DFT results

low-density SiO2 glass, reaction Si-O + NH3 → Si-NH2 + H-O of one molecule with one Si-O bond, attack on the Si of one SiO4 unit, at a 1.63 Å bond selected for a low-lying TS and product, leaving O shared by 2 Si at an angle of 160° by rev-vdW-DF2 on r2SCAN+rVV10 geometries (remark: barely checked against measurements; the glass is a bond-switching model; probably about 0.2 eV too low, to judge by coupled cluster on molecules) => ETS (vs. free gas + empty glass) 0.58 eV, activation energy relative to the molecule's lowest-energy state next to the bond 1.39 eV
2H-aluminium nitride, (Zr_{Al}–Sc_{Al}) defect complex, charge -1, spin 1, about Cs symmetry, nucleus: Al with 4 N at 1.83 to 1.90 Å, 3.24 Å from the atom with the most spin, mean of 2 alike by PBEsol on HSE06 geometries (remark: the sign means little, as η is near 1) => e²qQ/h of ²⁷Al -2.86 MHz
As≡Si3 in place of •C≡Si3 near the {0001} 4H-SiC–SiO2 interface, d = 1.0 Å into 4H-SiC, interface 2: SiO2/C-face 4H-SiC(000-1) by hybrid DFT (HSE06) (remark: one site in one model; this method missed its lab check) => Fermi level above the 4H-SiC VBM at which charge states +1 and 0 have equal formation energy 0.05 eV
HfO2(-111) (monoclinic, hydroxylated, 2.3 terminal OH nm⁻² + 2.3 bridging OH nm⁻²), surface Hf atom (bonded to 7 O; 1.5 Å below the adsorbate-free surface's top heavy atom) beside intact adsorbed WCl6, adsorption density 0.76 nm⁻² by r2SCAN ΔSCF on r2SCAN+rVV10 geometries (remark: its lab check passed, but had no case like this; at best metastable, as a reacted form is lower; a bond of the surface opens; less sure for a transition metal in a compound) => Hf 4f7/2 relative binding energy (substrate line set to zero) -0.28 eV, initial-state contribution to the Hf 4f7/2 core-level shift relative to the substrate peak -0.48 eV, Hf 4f7/2 final-state shift vs. the substrate line 0.20 eV